Simulation summary

compound; space group; functional; remark; magnetization M [Bohr magnetons per atom]
La4Y4Sc7AlO24; #1; r²SCAN; -; 0.00
Mg2Cr5C3; #166; r²SCAN; the magnetic order is undecided; 0.20
ScIn3S6; #119; r2SCAN+rVV10; -; 0.00
NiGaSbS4; #156; r2SCAN+rVV10; the magnetic order is undecided; 0.00
ThSn2O4; #139; r2SCAN+rVV10; -; 0.00
MoMn4C2; Cmcm; r²SCAN; -; 0.00
Hf2TiO5; #12; r2SCAN+U; -; 0.00
NiIr2S4; #227; r2SCAN+rVV10; -; 0.00
Cu2HfO3; #161; r²SCAN; -; 0.00
Nb4Cr3Cu3; #129; r²SCAN; -; 0.00
TaPtCu; #62; r²SCAN; the magnetic order is undecided; 0.26
YFe2C2; #70; r²SCAN; -; 0.00
TiNbFe2Ru2Sn2; #115; r²SCAN; -; 0.00
Ni3Pd5Cu4; #123; PBEsol; the magnetic order is undecided; 0.00
CoPd5Pb2Bi2Se4; #5; r²SCAN; -; 0.12
Sc3Zr3Si2P4S24Cl; P1; r²SCAN; -; 0.00
InSn2Sb; Pmmn; r2SCAN+rVV10; -; 0.00
BeV3N4; #186; r²SCAN; the magnetic order is undecided; 0.13
Cu2Cr3S5; P6/mmm; r²SCAN; -; 0.00
LaScC2; #2; r2SCAN+rVV10; -; 0.00
MgRu2O5; #2; r²SCAN; -; 0.00
NaSr5Ni5O15; #1; r2SCAN+U; -; 0.04
Ag2TaSbO6; #74; r²SCAN; -; 0.00
Zr3Cu5; #123; r²SCAN; the magnetic order is undecided; 0.00
BaY2SnSe6; #62; r²SCAN; -; 0.00
AsTeCl; #216; r2SCAN+rVV10; -; 0.00
PdCrSe3; #148; r2SCAN+rVV10; -; 0.00
In3C2F; #62; r²SCAN; -; 0.00
Mn4Fe3S7; Pmmn; r²SCAN; -; 0.00
YFe2Ge2; #139; r²SCAN; -; 1.06
Cr2FeP3; #14; r²SCAN; -; 0.87
Cr2VO6; #136; r2SCAN+U; -; 0.56